crystal & space group & theory & remark & E$_{mix}$ (ref. TlInCl$_{3}$ and TlInBr$_{3}$, both R3) [meV/atom] \\
\hline
triclinic Br2 Cl1 In1 Tl1 & P1 & HSE06 & doubtful: it includes the strain energy of another functional's geometry & 2.504 \\